Computed values

Formula, Space group, System, Method, Remark, Result, experiment
In3Ga2P4Sb, P1, "neutral Ga interstitial, 40-atom cell", mBEEF, -, computed widest gap near the Fermi level 0.824 eV; computed gap between filled and empty levels 0.000 eV, -
AgCl, No. 160, "substitutional S on the Cl site (S_{Cl}) (site 2 of 3), 1 in 12", DFT (LDA), "doubtful: the moment doesn't fit the electron count, so bands are partly filled on this k-mesh", computed widest gap near the Fermi level 0.676 eV; computed gap between filled and empty levels 0.000 eV, undoped AgCl (Fm-3m): band gap = 3.2 eV (indirect)
ZrNbO4F, No. 17, "substitutional N on the O site (N_{O}) (next to 1 Nb), 1 in 16", DD-PBE0, doubtful, computed widest gap near the Fermi level 2.827 eV, -
Ba2ZnAsSb, No. 11, "substitutional Se on the As site (Se_{As}), 25% Se", DFT-HSE06, -, computed widest gap near the Fermi level 0.861 eV; computed gap between filled and empty levels 0.000 eV, -
BaBr2F8, I-4, "neutral Ba vacancy (12-fold site), 44-atom cell", DFT-HSE06, "doubtful: the run may have ended in a false, metastable or unconverged electronic or spin state", computed widest gap near the Fermi level 4.522 eV; computed gap between filled and empty levels 0.000 eV, -
ordered GaP0.8Sb0.2, No. 8, "neutral Ga vacancy (V_{Ga}) (site 5 of 5), 30-atom cell", DFT-HSE06, "doubtful: the run may have ended in a false, metastable or unconverged electronic or spin state", computed widest gap near the Fermi level 1.311 eV; computed gap between filled and empty levels 0.000 eV, -
ZnGeO3, No. 62, "substitutional Fe on the Zn site (Fe_{Zn}), 1 in 8", DFT-r2SCAN, -, computed widest gap near the Fermi level 1.742 eV; computed gap between filled and empty levels 0.000 eV, -
ordered MgPbS1.75Se0.25, No. 12, "substitutional Li on the Mg site (Li_{Mg}) (next to 5 S and 1 Se), 1 in 8", DFT-r2SCAN, -, computed widest gap near the Fermi level 0.921 eV; computed gap between filled and empty levels 0.000 eV, -